Calculated properties

GGA-PBEsol predicts that a sheet of Sb2Se2Te (+3% biaxial strain in its plane) (remark: doubtful) has an E_vac − E_VBM of 5.65 eV. GGA-PBEsol gives a 2D sheet of PtSn2S2Se4 (biaxial in-plane strain ε = +0.8%) an E_vac − E_VBM of 5.77 eV. HSE03 gives a 2D sheet of MoWS4 (uniaxially strained in-plane by +3%, normal to a shortest lattice vector) an E_vac − E_VBM of 6.14 eV. LDA gives a 2D sheet of GaAl2In3Se6 (remark: doubtful) an E_vac − E_VBM of 6.37 eV.